With r²SCAN on r²SCAN+rVV10 geometries, we obtain for a surface Ni atom (bonded to H, 6 Al and 4 Ni, and to B of the adsorbate; 0.1 Å below the adsorbate-free surface's top heavy atom) beside intact adsorbed BH3 on clean NiAl(110) (adsorption density 1.08 nm⁻²) a Bader charge on Ni in the ground state of -1.26 e and a Bader charge on core-ionised Ni, counting the hole's positive charge of -0.52 e.
Calculations on a Zn atom (with a share of the trapped electrons; neighbours O at 1.95, 1.99 and 2.11 Å; nearest metal Ga at 2.34 Å; 3.88 Å from the defect) at interstitial H (charge -1; as a hydroxyl; nearest metals Zn at 2.3 Å, Zn at 2.4 Å, Ga at 2.5 Å, Ga at 2.6 Å and In at 2.6 Å) in amorphous In-Ga-Zn oxide (In:Ga:Zn = 3:1:1) with HSE06 ΔSCF on r²SCAN geometries (remark: not checked against measurements; a learned potential made the glass; it may ionize in a larger cell; metals trap two of the electrons, and in HSE06 such forms are almost never as stable as charge +1; without the cell's charged background, about 0.2 eV higher per unit of positive charge) yield a Zn 2p binding energy relative to the average for zinc in the defect-free film of -0.26 eV.
With r²SCAN with half a core hole, we obtain for an O atom (neighbours Zn at 1.90 Å (which has 3 O), Zn at 2.00 Å (4 O), Zn at 2.01 Å (4 O), In at 2.18 Å (6 O)) in non-crystalline InGaZnO₄ (quenched sample no. 8, free of defects, convolved with a 1 eV broadening function, energies calibrated on the observed peak of ZnO) (remark: such values missed their lab check; a learned potential made the glass) an E_onset (O K-edge, σ = 0.25 Mb) of 531.90 eV, an E_centroid (O K-edge XAS, 528–548 eV) of 538.87 eV, an O K-edge XAS peak position (1st of 3 peaks) of 533.5 eV, a position of the 2nd of 3 oxygen K-edge absorption peaks of 537.4 eV and an energy of the 3rd of 3 peaks in the O K-edge XAS spectrum of 543.5 eV.
Calculations on the reaction HfCl4 → HfCl3* + Cl* at a full inhibitor layer of butanal (bound by butanal → C4H7O* + ½ H2; 5.6 per nm²) on clean TiN(100) (A = 1.78 nm², P = 10 Pa) with transition-state theory on r²SCAN+rVV10 (remark: not checked against measurements; an unconfirmed saddle; other bonds change too; the product can fall back, so it assumes a further step that takes 1 s; with estimated vibrations) yield a log10(r_net / s⁻¹) per site at 150 °C, competing reactions neglected of 0.3, a log10(r_net / s⁻¹) per site at 250 °C, competing reactions neglected of -2.3 and a log10(r_net / s⁻¹) per site at 350 °C, competing reactions neglected of -4.0.
Calculations on a nearest-neighbor Cᵢ–Oᵢ pair in 4H-silicon carbide [P6₃mc, #186] (4H polytype, charge +1, Cs symmetry, local vibrational mode: the 2nd highest of 4, shared by the defect's C and O) with r2SCAN yield a fraction of the mode's kinetic energy localized on the defect's C atom of 0.46, a mode KE fraction on one C (1.47 Å from defect O) of 0.34, a fraction of the mode's kinetic energy localized on the defect's O atom of 0.10, a mode KE fraction on one Si (1.72 Å from defect C) of 0.06 and an inclination to the c axis of the motion of the carbon atom in the defect of 77 deg.
With transition-state theory with Eckart tunneling on ωB97M-V//ωB97X-D3(BJ), we obtain for the silylation channel of the gas-phase YCl₃ + Si₂H₆ reaction leading to Y(SiH₃)Cl₂ + SiH₃Cl (remark: not checked against measurements) a log10 P_rxn (per collision, T = 100 °C, high-pressure limit) of -18.9, a log10 P_rxn (per collision, T = 200 °C, high-pressure limit) of -15.9, a log10 P_rxn (per collision, T = 300 °C, high-pressure limit) of -13.9 and a log10 P_rxn (per collision, T = 400 °C, high-pressure limit) of -12.6.
With rev-vdW-DF2, we obtain for a parallel bilayer of InSe sliding from AbbA BccB to AbbA CaaC stacking (under a vertical pressure of 0.5 GPa, sites lettered from the bottom, anions in capitals) (remark: not checked against measurements; sensitive to the choice of valence shells) a formation energy of a shear domain wall within the FK model of 0.723 eV/nm, a tensile domain-wall energy per unit length in the FK model of 1.195 eV/nm and a FK-model width of a tensile domain boundary of 4.89 nm.
With r²SCAN+rVV10//rev-vdW-DF2, we obtain for Ru(dmbd)(CO)3 adsorbed on Ru(0001) precovered with 7.5 NH per nm² (1.59 nm² cell, dmbd: 2,3-dimethylbutadiene) (remark: the same calculation in rev-vdW-DF2 missed its lab check on clean surfaces; a ligand is bound by another atom than usual; an adsorbed state may be short-lived) a change in E_ads with respect to the pristine surface (positive = less strongly bound) of 0.74 eV.